* (001) face of monoclinic HfO2, reconstructed while bare and then modified by replacing O with 2 F at 5.7 per nm², recoil ejection of HfF4 from the surface, whole-group outward normal kick of HfF4 (shared ligands counted), surface bonds 3 Hf-O + 3 F-Hf, Hf depth 1.69 Å below the highest atom, 1.06 nm² cell at 0 K: r²SCAN molecular dynamics (remark: not checked against measurements) outward E_kin of HfF4 after escape (estimate for 12.53 eV recoil) 2.09 eV, outward E_kin of HfF4 after escape (estimate for 15.24 eV recoil) 5.33 eV